compound	symmetry	system	theory	result
TaPt₅	Cmmm	(100)-oriented surface, 9.8 Å film	r2SCAN+SOC	work function 5.16 eV
Pt₂In₃	P3̄m1	point defect Cu_In (6-fold site), 1 in 18	DFT-PBEsol	density of states within about 0.4 eV of the Fermi level 0.255 states/eV per atom
indium monophosphide	-	(110)-oriented film, about 10 Å thick, with Sb for the outermost P	rMS-RPBEl	ionization energy 4.16 eV
TaVRuAl	F-43m	(110) surface, 6.6 Å film	DFT-PBEsol	surface energy 2.53 J/m²